Simulation summary

compound  symmetry  case  functional  result
τ-Ti3Ni20B6  -  -  DFT-r2SCAN  shear modulus μ 100 GPa; elastic modulus 265 GPa
Co2 Ni1 Pt1  P42/mmc, tetragonal  (111) facet  DFT-r2SCAN  electron work function 4.7 eV